compound	symmetry	functional	width of hyperbolic range [eV]	mean interband ε2 from 800 to 2500 nm
Sc5SeS5	C2/m	r2SCAN	0.00	11
intermetallic YAu	Pnma	r2SCAN	0.00	36
intermetallic Nb<sub>2</sub>NiCu	P4/mmm	r2SCAN	0.00	41
MgPd<sub>3</sub>As (magnesium palladium arsenide)	C2/m	r2SCAN	0.00	41
Zr<sub>6</sub>RhGe<sub>2</sub> (zirconium rhodium germanide)	P-62m	r2SCAN	0.00	39
intermetallic LaMgPd<sub>2</sub>In<sub>4</sub>	Amm2	r2SCAN	0.00	43
CaLaPt<sub>2</sub>Si<sub>2</sub> (calcium lanthanum platinum silicide)	P-3m1	r2SCAN	0.11	27
intermetallic Sc<sub>3</sub>Ir<sub>2</sub>Pt	P4/mmm	r2SCAN	0.00	43
intermetallic NiCu<sub>6</sub>Zn<sub>12</sub>	R-3	r2SCAN	0.00	42
Zr<sub>6</sub>C<sub>2</sub>O<sub>3</sub>N	C2/m	r2SCAN	0.60	18
La<sub>2</sub>Ni<sub>4</sub>GaGe<sub>3</sub> (lanthanum nickel gallium germanide)	P-4m2	r2SCAN	0.00	30
Mg<sub>2</sub>Ag<sub>7</sub>ZnSb<sub>2</sub> (magnesium silver zinc antimonide)	Cmmm	r2SCAN	0.00	38